Simulation summary

At the PBEsol level, MnRhSb$_6$ (space group C2/m) (in the MnCoSb$_6$ lattice) shows a magnetic moment per atom of 0.25 μ_B/atom.